First-principles data

W3Ta (P2/m) (on the lattice of W3Mo) was studied in DFT-PBE, where its mean NN distance equals 2.746 angstrom and its average Ta-site bond length (8 nearest neighbors) equals 2.755 angstrom.

hexagonal Mn2PBr (P-6m2, #187) (using the Cu2PBr cell parameters) was studied in rev-vdW-DF2, where its mean NN distance equals 2.313 angstrom and its Mn-site bond distance averaged over the first neighbor shell equals 2.340 angstrom.

CuAu-ordered GaAlN2 (P-4m2) (+1.5% shear strain between [110] and [001]) was studied in DFT-PBEsol, where its mean NN distance equals 1.905 angstrom, its smallest first-neighbour distance of nitrogen equals 1.892 angstrom and its longest center-to-vertex distance in the N coordination polyhedron equals 1.952 angstrom.

TiPtSe4 (P-3m1) (on the lattice of CrPtSe4) was studied in rev-vdW-DF2, where its mean NN distance equals 2.543 angstrom and its average Ti-site bond length (6 nearest neighbors) equals 2.581 angstrom.

Within DFT-PBEsol, hexagonal TaSiC2 (P63mc, #186) ((0001) in-plane biaxial strain of +2.25%, no out-of-plane cell relaxation) is found to have a mean NN distance of 1.985 angstrom, a smallest first-neighbour distance of tantalum of 2.064 angstrom and a longest center-to-vertex distance in the Ta coordination polyhedron of 2.160 angstrom.

Within DFT-r2SCAN, monoclinic Si5GeN8 (Pm, #6) ((001) in-plane biaxial strain of +3%, no out-of-plane cell relaxation) is found to have a mean NN distance of 1.763 angstrom, a smallest first-neighbour distance of germanium of 1.830 angstrom and a longest center-to-vertex distance in the Ge coordination polyhedron of 1.865 angstrom.

monoclinic LiKH2Te2 (Pm, #6) (+1.6% strain along [001], no Poisson relaxation) was studied in DFT-PBE, where its mean NN distance equals 2.034 angstrom, its smallest first-neighbour distance of lithium equals 2.352 angstrom and its longest center-to-vertex distance in the Li coordination polyhedron equals 2.460 angstrom.

Within DFT-PBEsol, Li8PbO6 (R-3) (+1.6% uniaxial strain along [0001], other dimensions held) is found to have a mean NN distance of 1.937 angstrom, a smallest first-neighbour distance of oxygen of 1.884 angstrom and a longest center-to-vertex distance in the O coordination polyhedron of 2.208 angstrom.

monoclinic Ti2AgNaRb2O6 (C2, #5) (applied [001]–[010] shear of +4.5%) was studied in DFT-r2SCAN, where its mean NN distance equals 2.086 angstrom, its smallest first-neighbour distance of oxygen equals 1.759 angstrom and its longest center-to-vertex distance in the O coordination polyhedron equals 1.998 angstrom.

Within DFT-PBE, tetragonal SnHfSr2O6 (P4/mmm, #123) (using the Sr2TiSnO6 cell parameters) is found to have a mean NN distance of 2.176 angstrom and an average Hf-site bond length (6 nearest neighbors) of 2.018 angstrom.

monoclinic CuNi (C2/m, #12) (applied [001]–[010] shear of +2.4%) was studied in DFT-PBE, where its mean NN distance equals 2.475 angstrom, its smallest first-neighbour distance of copper equals 2.486 angstrom and its longest center-to-vertex distance in the Cu coordination polyhedron equals 2.580 angstrom.

rhombohedral Pb2SSe (R-3m, #166) (-1.5% strain along [1-100], no Poisson relaxation) was studied in DFT-PBE, where its mean NN distance equals 3.005 angstrom, its smallest first-neighbour distance of lead equals 2.984 angstrom and its longest center-to-vertex distance in the Pb coordination polyhedron equals 3.087 angstrom.